DFT results

According to r2SCAN with a full core hole, an O atom (neighbours Zn at 1.86 Å (which has 4 O), Zn at 1.88 Å (4 O), Zn at 1.91 Å (4 O)) in amorphous gallium zinc oxide with an atomic Ga:Zn ratio of 1:2 (melt-quench model no. 5, without defects, 1 eV smearing, energy calibration from the experimental ZnO peak position) (remark: such values missed their lab check; a learned potential made the glass) has an onset of the O K-edge absorption (where the cross-section reaches 0.25 Mb) of 531.89 eV, a centroid of the O K-edge absorption (over 528 to 548 eV) of 538.59 eV, a peak energy of the O K-edge absorption (1st of 5 peaks) of 533.7 eV, a peak energy of the O K-edge absorption (2nd of 5 peaks) of 536.0 eV, a peak energy of the O K-edge absorption (3rd of 5 peaks) of 539.0 eV and a peak energy of the O K-edge absorption (4th of 5 peaks) of 542.1 eV.

At the r2SCAN with a full core hole level, an O atom (neighbours In at 2.05 Å (which has 4 O), In at 2.11 Å (6 O), In at 2.28 Å (6 O)) in amorphous InGaZnO_x (In/Ga/Zn molar ratio 3/2/1) (melt-quench model no. 5, without defects, 1 eV smearing, energy calibration from the experimental ZnO peak position) (remark: such values missed their lab check; a learned potential made the glass) shows an onset of the O K-edge absorption (where the cross-section reaches 0.25 Mb) of 531.10 eV, a centroid of the O K-edge absorption (over 528 to 548 eV) of 537.93 eV, a peak energy of the O K-edge absorption (1st of 3 peaks) of 532.7 eV, a peak energy of the O K-edge absorption (2nd of 3 peaks) of 536.6 eV and a peak energy of the O K-edge absorption (3rd of 3 peaks) of 538.4 eV.

At the LAK with a full core hole on r2SCAN geometries level, an O atom (neighbours Ga at 1.86 Å (which has 4 O), Ga at 2.09 Å (4 O), In at 2.17 Å (6 O), In at 2.33 Å (6 O); 2.36 Å from the defect) at an O vacancy (charge 0; the missing O was bonded to 1 In and 2 Ga; nearest metals In at 1.5 Å, Ga at 1.6 Å, Ga at 2.4 Å, Zn at 2.7 Å and In at 3.4 Å) in amorphous In-Ga-Zn oxide (In:Ga:Zn = 3:1:1) (1 eV broadening, energy scale calibrated to ZnO's measured peak) (remark: such values missed their lab check; a learned potential made the glass) shows an onset of the O K-edge absorption (where the cross-section reaches 0.25 Mb) of 532.41 eV, a centroid of the O K-edge absorption (over 528 to 548 eV) of 538.18 eV, a peak energy of the O K-edge absorption (1st of 2 peaks) of 534.4 eV and a peak energy of the O K-edge absorption (2nd of 2 peaks) of 538.4 eV.

According to r2SCAN with half a core hole, an O atom (neighbours Ga at 1.90 Å (which has 4 O), Ga at 1.94 Å (5 O), Zn at 2.12 Å (5 O), In at 2.17 Å (6 O)) in low-density a-InGaZnO4 model with ρ = 5.53 g·cm⁻³ (melt-quench model no. 5, without defects, 1 eV smearing, energy calibration from the experimental ZnO peak position) (remark: such values missed their lab check; a learned potential made the glass) has an onset of the O K-edge absorption (where the cross-section reaches 0.25 Mb) of 532.61 eV, a centroid of the O K-edge absorption (over 528 to 548 eV) of 539.27 eV, a peak energy of the O K-edge absorption (1st of 3 peaks) of 534.9 eV, a peak energy of the O K-edge absorption (2nd of 3 peaks) of 541.6 eV and a peak energy of the O K-edge absorption (3rd of 3 peaks) of 544.1 eV.

At the LAK with a full core hole on r2SCAN geometries level, an O atom (neighbours Zn at 1.96 Å (which has 4 O), Zn at 2.02 Å (4 O), Zn at 2.08 Å (3 O), In at 2.26 Å (6 O); 2.35 Å from the defect) at an O vacancy (charge 0; the missing O was bonded to 4 Zn; nearest metals Zn at 1.6 Å, Zn at 1.6 Å, Zn at 1.7 Å, Zn at 2.1 Å and Ga at 3.5 Å) in amorphous InGaZnO_x (In/Ga/Zn molar ratio 5/1/6) (spectrum broadened by 1 eV, photon energies calibrated using the experimental ZnO peak) (remark: such values missed their lab check; a learned potential made the glass) shows an onset of the O K-edge absorption (where the cross-section reaches 0.25 Mb) of 531.91 eV, a centroid of the O K-edge absorption (over 528 to 548 eV) of 538.21 eV, a peak energy of the O K-edge absorption (1st of 3 peaks) of 534.0 eV, a peak energy of the O K-edge absorption (2nd of 3 peaks) of 538.6 eV and a peak energy of the O K-edge absorption (3rd of 3 peaks) of 543.8 eV.

At the LAK with a full core hole on r2SCAN geometries level, an O atom (neighbours Zn at 1.90 Å (which has 4 O), Zn at 1.90 Å (4 O), In at 2.09 Å (6 O)) in amorphous indium zinc oxide with an atomic In:Zn ratio of 1:5 (melt-quench model no. 3, without defects, 1 eV smearing, energy calibration from the experimental ZnO peak position) (remark: such values missed their lab check; a learned potential made the glass) shows an onset of the O K-edge absorption (where the cross-section reaches 0.25 Mb) of 531.45 eV, a centroid of the O K-edge absorption (over 528 to 548 eV) of 538.41 eV, a peak energy of the O K-edge absorption (1st of 3 peaks) of 534.6 eV, a peak energy of the O K-edge absorption (2nd of 3 peaks) of 536.9 eV and a peak energy of the O K-edge absorption (3rd of 3 peaks) of 544.9 eV.

At the r2SCAN with half a core hole level, an O atom (neighbours Zn at 2.01 Å (which has 5 O), Zn at 2.03 Å (4 O), Zn at 2.12 Å (4 O), In at 2.13 Å (6 O)) in amorphous indium zinc oxide with an atomic In:Zn ratio of 1:2 (melt-quench model no. 7, without defects, 1 eV smearing, energy calibration from the experimental ZnO peak position) (remark: such values missed their lab check; a learned potential made the glass) shows an onset of the O K-edge absorption (where the cross-section reaches 0.25 Mb) of 531.94 eV, a centroid of the O K-edge absorption (over 528 to 548 eV) of 538.54 eV, a peak energy of the O K-edge absorption (1st of 3 peaks) of 534.7 eV, a peak energy of the O K-edge absorption (2nd of 3 peaks) of 536.6 eV and a peak energy of the O K-edge absorption (3rd of 3 peaks) of 541.3 eV.

At the r2SCAN with half a core hole level, an O atom (neighbours Ga at 1.87 Å (which has 4 O), Ga at 1.96 Å (5 O), Ga at 2.00 Å (4 O), Ga at 2.25 Å (5 O); 2.92 Å from the defect) at an O vacancy (charge +2; the missing O was bonded to 3 Ga; nearest metals Ga at 2.3 Å, Ga at 2.3 Å, Ga at 2.9 Å, Ga at 3.0 Å and Zn at 3.3 Å) in amorphous gallium zinc oxide with an atomic Ga:Zn ratio of 5:1 (spectrum broadened by 1 eV, photon energies calibrated using the experimental ZnO peak) (remark: such values missed their lab check; a learned potential made the glass; includes a lasting rearrangement of the glass) shows an onset of the O K-edge absorption (where the cross-section reaches 0.25 Mb) of 532.29 eV, a centroid of the O K-edge absorption (over 528 to 548 eV) of 539.37 eV, a peak energy of the O K-edge absorption (1st of 2 peaks) of 537.1 eV and a peak energy of the O K-edge absorption (2nd of 2 peaks) of 541.2 eV.

According to r2SCAN with half a core hole, an O atom (neighbours In at 2.09 Å (which has 6 O), In at 2.17 Å (6 O), In at 2.22 Å (6 O)) in amorphous indium gallium oxide with an atomic In:Ga ratio of 2:1 (melt-quench model no. 8, without defects, 1 eV smearing, energy calibration from the experimental ZnO peak position) (remark: such values missed their lab check; a learned potential made the glass) has an onset of the O K-edge absorption (where the cross-section reaches 0.25 Mb) of 530.34 eV, a centroid of the O K-edge absorption (over 528 to 548 eV) of 538.15 eV, a peak energy of the O K-edge absorption (1st of 3 peaks) of 532.1 eV, a peak energy of the O K-edge absorption (2nd of 3 peaks) of 536.9 eV and a peak energy of the O K-edge absorption (3rd of 3 peaks) of 539.3 eV.

At the r2SCAN with a full core hole level, an O atom (neighbours Ga at 1.85 Å (which has 4 O), In at 2.09 Å (5 O), In at 2.14 Å (5 O)) in amorphous InGaZnO_x (In/Ga/Zn molar ratio 2/3/1) (melt-quench model no. 7, without defects, 1 eV smearing, energy calibration from the experimental ZnO peak position) (remark: such values missed their lab check; a learned potential made the glass) shows an onset of the O K-edge absorption (where the cross-section reaches 0.25 Mb) of 531.39 eV, a centroid of the O K-edge absorption (over 528 to 548 eV) of 538.45 eV, a peak energy of the O K-edge absorption (1st of 5 peaks) of 532.6 eV, a peak energy of the O K-edge absorption (2nd of 5 peaks) of 537.8 eV, a peak energy of the O K-edge absorption (3rd of 5 peaks) of 539.6 eV and a peak energy of the O K-edge absorption (4th of 5 peaks) of 544.1 eV.

At the LAK with a full core hole on r2SCAN geometries level, an O atom (neighbours Ga at 1.88 Å (which has 4 O), Ga at 1.91 Å (4 O), Zn at 1.91 Å (3 O); 2.35 Å from the defect) at an O vacancy (charge +2; the missing O was bonded to 1 Ga and 3 Zn; nearest metals Ga at 2.1 Å, Zn at 2.2 Å, Zn at 2.3 Å, Zn at 2.4 Å and Zn at 3.7 Å) in amorphous gallium zinc oxide with an atomic Ga:Zn ratio of 1:1 (spectrum broadened by 1 eV, photon energies calibrated using the experimental ZnO peak) (remark: such values missed their lab check; a learned potential made the glass) shows an onset of the O K-edge absorption (where the cross-section reaches 0.25 Mb) of 531.98 eV, a centroid of the O K-edge absorption (over 528 to 548 eV) of 538.63 eV, a peak energy of the O K-edge absorption (1st of 5 peaks) of 533.3 eV, a peak energy of the O K-edge absorption (2nd of 5 peaks) of 536.2 eV, a peak energy of the O K-edge absorption (3rd of 5 peaks) of 538.9 eV and a peak energy of the O K-edge absorption (4th of 5 peaks) of 542.6 eV.

According to r2SCAN with half a core hole, an O atom (neighbours Zn at 2.00 Å (which has 4 O), In at 2.05 Å (5 O), In at 2.13 Å (6 O), Zn at 2.18 Å (5 O)) in amorphous InGaZnO_x (In/Ga/Zn molar ratio 2/1/3) (melt-quench model no. 6, without defects, 1 eV smearing, energy calibration from the experimental ZnO peak position) (remark: such values missed their lab check; a learned potential made the glass) has an onset of the O K-edge absorption (where the cross-section reaches 0.25 Mb) of 531.78 eV, a centroid of the O K-edge absorption (over 528 to 548 eV) of 538.54 eV, a peak energy of the O K-edge absorption (1st of 2 peaks) of 534.2 eV and a peak energy of the O K-edge absorption (2nd of 2 peaks) of 538.5 eV.

At the r2SCAN with half a core hole level, a random O atom in amorphous InGaZnO_x (In/Ga/Zn molar ratio 2/1/2) (pristine structure) (remark: such values missed their lab check; a learned potential made the glass) shows an onset of the O K-edge absorption (where the cross-section reaches 0.25 Mb, with 1 eV broadening, calibrated to ZnO's measured peak, mean over 56 sites) of 531.86 eV, an onset of the O K-edge absorption (where the cross-section reaches 0.25 Mb, with 1 eV broadening, calibrated to ZnO's measured peak, lowest of 56 sites) of 530.82 eV, an onset of the O K-edge absorption (where the cross-section reaches 0.25 Mb, with 1 eV broadening, calibrated to ZnO's measured peak, highest of 56 sites) of 533.02 eV, a scatter (1σ) of the onset of the O K-edge absorption (over 56 sites) of 0.59 eV and an onset of the O K-edge absorption (where the cross-section reaches 0.25 Mb, with 1 eV broadening, calibrated to ZnO's measured peak, mean over the 5 sites where it's bonded to 2 Ga and 1 Zn) of 532.68 eV.

According to LAK with a full core hole on r2SCAN geometries, an O atom (neighbours Ga at 1.81 Å (which has 4 O), Ga at 1.86 Å (5 O), Ga at 2.08 Å (4 O); 2.18 Å from the defect) at an O vacancy (charge 0; the missing O was bonded to 3 Ga; nearest metals Ga at 1.4 Å, Ga at 1.7 Å, Ga at 2.3 Å, Ga at 3.0 Å and Ga at 3.6 Å) in amorphous Ga2O3 (1 eV broadening, energy scale calibrated to ZnO's measured peak) (remark: such values missed their lab check; a learned potential made the glass) has an onset of the O K-edge absorption (where the cross-section reaches 0.25 Mb) of 531.92 eV, a centroid of the O K-edge absorption (over 528 to 548 eV) of 538.81 eV, a peak energy of the O K-edge absorption (1st of 3 peaks) of 535.2 eV, a peak energy of the O K-edge absorption (2nd of 3 peaks) of 538.7 eV and a peak energy of the O K-edge absorption (3rd of 3 peaks) of 545.6 eV.

At the r2SCAN with half a core hole level, an O atom (neighbours Ga at 1.80 Å (which has 4 O), Zn at 2.08 Å (4 O), In at 2.12 Å (5 O)) in amorphous InGaZnO_x (In/Ga/Zn molar ratio 4/2/3) (melt-quench model no. 6, without defects, 1 eV smearing, energy calibration from the experimental ZnO peak position) (remark: such values missed their lab check; a learned potential made the glass) shows an onset of the O K-edge absorption (where the cross-section reaches 0.25 Mb) of 531.92 eV, a centroid of the O K-edge absorption (over 528 to 548 eV) of 538.58 eV, a peak energy of the O K-edge absorption (1st of 3 peaks) of 534.7 eV, a peak energy of the O K-edge absorption (2nd of 3 peaks) of 537.1 eV and a peak energy of the O K-edge absorption (3rd of 3 peaks) of 543.1 eV.

At the LAK with a full core hole on r2SCAN geometries level, an O atom (neighbours Zn at 1.95 Å (which has 4 O), In at 2.06 Å (6 O), In at 2.08 Å (5 O)) in amorphous InGaZnO_x (In/Ga/Zn molar ratio 3/1/2) (melt-quench model no. 7, without defects, 1 eV smearing, energy calibration from the experimental ZnO peak position) (remark: such values missed their lab check; a learned potential made the glass) shows an onset of the O K-edge absorption (where the cross-section reaches 0.25 Mb) of 531.21 eV, a centroid of the O K-edge absorption (over 528 to 548 eV) of 538.47 eV, a peak energy of the O K-edge absorption (1st of 4 peaks) of 533.2 eV, a peak energy of the O K-edge absorption (2nd of 4 peaks) of 537.9 eV, a peak energy of the O K-edge absorption (3rd of 4 peaks) of 540.6 eV and a peak energy of the O K-edge absorption (4th of 4 peaks) of 544.0 eV.

At the LAK with a full core hole on r2SCAN geometries level, a random O atom in amorphous InGaZnO_x (In/Ga/Zn molar ratio 1/1/2) (pristine structure) (remark: such values missed their lab check; a learned potential made the glass) shows an onset of the O K-edge absorption (where the cross-section reaches 0.25 Mb, with 1 eV broadening, calibrated to ZnO's measured peak, mean over the 3 sites where it's bonded to 1 In and 2 Zn) of 531.41 eV, an onset of the O K-edge absorption (where the cross-section reaches 0.25 Mb, with 1 eV broadening, calibrated to ZnO's measured peak, mean over the 9 sites where it's bonded to 1 In and 3 Zn) of 531.93 eV, an onset of the O K-edge absorption (where the cross-section reaches 0.25 Mb, with 1 eV broadening, calibrated to ZnO's measured peak, mean over the 3 sites where it's bonded to 4 Zn) of 532.10 eV, a centroid of the O K-edge absorption (over 528 to 548 eV, with 1 eV broadening, calibrated to ZnO's measured peak, mean over 64 sites) of 538.51 eV, a centroid of the O K-edge absorption (over 528 to 548 eV, with 1 eV broadening, calibrated to ZnO's measured peak, lowest of 64 sites) of 537.97 eV and a centroid of the O K-edge absorption (over 528 to 548 eV, with 1 eV broadening, calibrated to ZnO's measured peak, highest of 64 sites) of 539.12 eV.

According to LAK with a full core hole on r2SCAN geometries, the mean spectrum of 8 random O atoms in In2O3 in the amorphous state (melt-quench model no. 7, without defects, 1 eV smearing, energy calibration from the experimental ZnO peak position) (remark: such values missed their lab check; a learned potential made the glass) has an onset of the O K-edge absorption (where the cross-section reaches 0.25 Mb) of 531.37 eV, a centroid of the O K-edge absorption (over 528 to 548 eV) of 538.18 eV, a peak energy of the O K-edge absorption (1st of 2 peaks) of 533.3 eV and a peak energy of the O K-edge absorption (2nd of 2 peaks) of 538.1 eV.

According to LAK with a full core hole on r2SCAN geometries, an O atom (neighbours Ga at 1.81 Å (which has 4 O), Ga at 1.95 Å (5 O), In at 2.22 Å (6 O); 2.66 Å from the defect) at an O vacancy (charge 0; the missing O was bonded to 1 In and 3 Ga; nearest metals Ga at 1.6 Å, Ga at 1.7 Å, Ga at 2.3 Å, In at 2.7 Å and Ga at 3.2 Å) in amorphous indium gallium oxide with an atomic In:Ga ratio of 1:2 (spectrum broadened by 1 eV, photon energies calibrated using the experimental ZnO peak) (remark: such values missed their lab check; a learned potential made the glass) has an onset of the O K-edge absorption (where the cross-section reaches 0.25 Mb) of 531.84 eV, a centroid of the O K-edge absorption (over 528 to 548 eV) of 538.67 eV, a peak energy of the O K-edge absorption (1st of 4 peaks) of 534.4 eV, a peak energy of the O K-edge absorption (2nd of 4 peaks) of 536.2 eV, a peak energy of the O K-edge absorption (3rd of 4 peaks) of 539.0 eV and a peak energy of the O K-edge absorption (4th of 4 peaks) of 543.4 eV.

At the r2SCAN with half a core hole level, an O atom (neighbours In at 2.07 Å (which has 6 O), In at 2.16 Å (6 O), In at 2.19 Å (5 O), In at 2.21 Å (5 O)) in amorphous In-Ga oxide (In:Ga = 1:1) (defect-free, quenched sample 7, 1 eV broadening, energy scale calibrated to ZnO's measured peak) (remark: such values missed their lab check; a learned potential made the glass) shows an onset of the O K-edge absorption (where the cross-section reaches 0.25 Mb) of 531.85 eV, a centroid of the O K-edge absorption (over 528 to 548 eV) of 538.41 eV, a peak energy of the O K-edge absorption (1st of 2 peaks) of 533.9 eV and a peak energy of the O K-edge absorption (2nd of 2 peaks) of 539.8 eV.

According to r2SCAN with a full core hole, an O atom (of a hydroxyl; neighbours Ga at 1.88 Å (which has 5 O), Ga at 1.88 Å (4 O); H at 0.971 Å; 0.97 Å from the defect) at interstitial H (charge +1; as a hydroxyl; nearest metals Ga at 2.4 Å, Ga at 2.5 Å, Ga at 2.7 Å, Ga at 2.7 Å and In at 3.5 Å) in amorphous indium gallium oxide with an atomic In:Ga ratio of 1:5 (spectrum broadened by 1 eV, photon energies calibrated using the experimental ZnO peak) (remark: such values missed their lab check; a learned potential made the glass; includes a lasting rearrangement of the glass) has an onset of the O K-edge absorption (where the cross-section reaches 0.25 Mb) of 534.88 eV, a centroid of the O K-edge absorption (over 528 to 548 eV) of 539.69 eV and a peak energy of the O K-edge absorption (the only peak) of 538.3 eV.

According to LAK with a full core hole on r2SCAN geometries, an O atom (neighbours Ga at 1.79 Å (which has 4 O), Ga at 1.95 Å (5 O), Zn at 1.97 Å (4 O)) in amorphous InGaZnO_x (In/Ga/Zn molar ratio 1/4/1) (melt-quench model no. 6, without defects, 1 eV smearing, energy calibration from the experimental ZnO peak position) (remark: such values missed their lab check; a learned potential made the glass) has an onset of the O K-edge absorption (where the cross-section reaches 0.25 Mb) of 532.23 eV, a centroid of the O K-edge absorption (over 528 to 548 eV) of 538.85 eV, a peak energy of the O K-edge absorption (1st of 5 peaks) of 533.6 eV, a peak energy of the O K-edge absorption (2nd of 5 peaks) of 535.0 eV, a peak energy of the O K-edge absorption (3rd of 5 peaks) of 537.1 eV and a peak energy of the O K-edge absorption (4th of 5 peaks) of 539.4 eV.

At the r2SCAN with a full core hole level, an O atom (neighbours In at 2.05 Å (which has 5 O), In at 2.21 Å (6 O), In at 2.21 Å (5 O)) in amorphous indium zinc oxide with an atomic In:Zn ratio of 5:1 (melt-quench model no. 7, without defects, 1 eV smearing, energy calibration from the experimental ZnO peak position) (remark: such values missed their lab check; a learned potential made the glass) shows an onset of the O K-edge absorption (where the cross-section reaches 0.25 Mb) of 530.96 eV, a centroid of the O K-edge absorption (over 528 to 548 eV) of 538.03 eV, a peak energy of the O K-edge absorption (1st of 4 peaks) of 532.9 eV, a peak energy of the O K-edge absorption (2nd of 4 peaks) of 536.3 eV, a peak energy of the O K-edge absorption (3rd of 4 peaks) of 538.5 eV and a peak energy of the O K-edge absorption (4th of 4 peaks) of 539.9 eV.

At the LAK with a full core hole on r2SCAN geometries level, an O atom (neighbours Ga at 1.86 Å (which has 4 O), In at 2.09 Å (5 O), In at 2.22 Å (5 O); 2.57 Å from the defect) at an O vacancy (charge 0; the missing O was bonded to 3 In and 1 Ga; nearest metals Ga at 1.6 Å, In at 2.0 Å, In at 2.3 Å, In at 2.7 Å and Ga at 3.4 Å) in amorphous indium gallium oxide with an atomic In:Ga ratio of 3:1 (spectrum broadened by 1 eV, photon energies calibrated using the experimental ZnO peak) (remark: such values missed their lab check; a learned potential made the glass; it may ionize in a larger cell) shows an onset of the O K-edge absorption (where the cross-section reaches 0.25 Mb) of 531.34 eV, a centroid of the O K-edge absorption (over 528 to 548 eV) of 537.94 eV, a peak energy of the O K-edge absorption (1st of 3 peaks) of 534.0 eV, a peak energy of the O K-edge absorption (2nd of 3 peaks) of 536.5 eV and a peak energy of the O K-edge absorption (3rd of 3 peaks) of 540.5 eV.